DFT results

When an In atom (neighbours O at 2.09, 2.09, 2.15, 2.17 and 2.23 Å; nearest metal Ga at 3.20 Å; 2.42 Å from the defect) at interstitial H (charge +1; as a hydroxyl; nearest metals In at 2.4 Å, In at 2.6 Å, Ga at 2.9 Å, In at 3.0 Å and Ga at 3.1 Å) in amorphous InGaZnO4 is calculated with r2SCAN (remark: such values missed their lab check, which had only other elements; a learned potential made the glass; the sign means little, as η is near 1), the ¹¹⁵In quadrupolar coupling constant C_Q is -232 MHz and the asymmetry parameter of the nuclear quadrupole interaction is 0.92.